{"formula": "Ni2GaO4", "sg": "No. 227", "xc": "r2SCAN+U", "total magnetic moment per atom [Bohr magnetons per atom]": 0.4}
{"formula": "BaAuF", "sg": "No. 62", "xc": "r²SCAN", "ρ [g/cm^3]": 8.20, "decomposition energy ΔE_d (compound minus competing phases) [meV per atom]": 114, "cohesive energy (E_coh) [eV/atom]": 4.50}